Calculated properties

Compound & Symmetry & Case & Theory & Remark & γ_surf [J m⁻²] \\
\hline
trigonal PtNi2Al3 & P-3m1 & (10-10) face, t_film = 7.2 Å & TM & doubtful: it includes the strain energy of another functional's geometry & 2.17 \\
orthorhombic Pd2PtGe2 & Cmc2_1 & (100) face, t_film = 5.7 Å & HSE & doubtful: it includes the strain energy of another functional's geometry & 1.16 \\
NaO2Cl & C2/c & (001) surface, 11.4 Å film & r2SCAN+rVV10 & - & 0.32 \\
Ba3LaO4 & C2/m & (010) surface, 9.4 Å film & HISS & doubtful: it includes the strain energy of another functional's geometry & 0.80 \\
rhombohedral In2CoNiSb2 & R3m & (11-20) face, t_film = 4.3 Å & vdW-DF-C09 & doubtful: it includes the strain energy of another functional's geometry & 1.10 \\
orthorhombic Sc2Te3 & Fddd & (100) face, t_film = 8.1 Å & HSE & - & 0.66 \\
tetragonal Cs2CuMnCl6 & I4/mmm & (100) face, t_film = 3.6 Å & PBEsol+SOC & doubtful: it includes the strain energy of another functional's geometry & 0.15 \\
orthorhombic ordered In0.2Ga0.2Al0.6P & Imm2 & (100) face, t_film = 7.8 Å & r²SCAN & - & 0.93 \\
rhombohedral CsLi2BiBr6 & R-3 & (11-20) face, t_film = 10.4 Å & r²SCAN & - & 0.17 \\
hexagonal Pd2AsTe & P-6m2 & (11-20) face, t_film = 4.0 Å & r2SCAN+SOC & - & 0.39 \\
tetragonal Fr2SnI4 & I4/mmm & (100) face, t_film = 12.3 Å & r2SCAN+SOC & doubtful: it includes the strain energy of another functional's geometry & 0.06 \\
CoCuInBi & Pmc21 & (010) surface, 16.4 Å film & HISS & doubtful: it includes the strain energy of another functional's geometry & 0.39 \\
rhombohedral RbBrF2 & R-3m & (11-20) face, t_film = 4.6 Å & r2SCAN+D3(BJ) & - & 0.19 \\
tetragonal BaAl2Sn2 & I4/mmm & (100) face, t_film = 7.0 Å & PET-OMat-S (machine-learned potential) & - & 0.49 \\
hexagonal Sc4SnC2Se & P-6m2 & (11-20) face, t_film = 5.1 Å & GGA-PBEsol & - & 1.66 \\
NaTaN2 & I-42d & (110) surface, 11.3 Å film & r²SCAN & - & 2.01 \\
rhombohedral Co3NiAl3 & R3m & (11-20) face, t_film = 6.6 Å & MEAM (force field) & - & 1.54 \\
In2Ga2PSb3 & P3m1 & (11-20) surface, 4.3 Å film & r2SCAN+D3(BJ)-ATM & - & 0.48 \\
Sr2AgAl & P21/m & (010) surface, 9.3 Å film & r²SCAN & - & 0.66 \\
Pb4GeTe5 & I4 & (110) surface, 21.3 Å film & PET-OMat-S (machine-learned potential) & - & 0.19 \\
Au5Ag4Zn4 & I4/m & (110) surface, 21.3 Å film & HSE & doubtful: it includes the strain energy of another functional's geometry & 0.94 \\
LaCoPdP2 & P4/nmm & (110) surface, 8.2 Å film & LDA & doubtful: it includes the strain energy of another functional's geometry & 1.55 \\
tetragonal Ta4CoP & P4/mcc & (101) face, t_film = 3.8 Å & GGA-PBEsol & - & 2.68 \\
rhombohedral RuPt2Au & R-3m & (11-20) face, t_film = 5.5 Å & SOGGA & doubtful: it includes the strain energy of another functional's geometry & 2.38 \\
rhombohedral MgPtO3 & R3c & (11-20) face, t_film = 5.2 Å & BEEF-vdW & doubtful: it includes the strain energy of another functional's geometry & 1.57 \\
GaAl2N3 & C2/m & (100) surface, 18.5 Å film & CHGNet 0.3.0 (machine-learned potential) & - & 0.22 \\
rhombohedral Sc2SbTe & R-3m & (11-20) face, t_film = 4.1 Å & r²SCAN & - & 0.79 \\
rhombohedral KNCO & R3m & (11-20) face, t_film = 8.3 Å & GGA-PBEsol & - & 0.17 \\
rhombohedral CaHfO3 & R-3 & (11-20) face, t_film = 11.0 Å & LDA & doubtful: it includes the strain energy of another functional's geometry & 1.50 \\
KNOF2 & Pnma & (100) surface, 13.8 Å film & r²SCAN & - & 0.25 \\
trigonal CsYCdBr6 & P312 & (11-20) face, t_film = 7.2 Å & r2SCAN+SOC & doubtful: it includes the strain energy of another functional's geometry & 0.13 \\
orthorhombic Ca2Ir2Ni & Immm & (100) face, t_film = 8.7 Å & PET-OMat-S (machine-learned potential) & - & 1.17 \\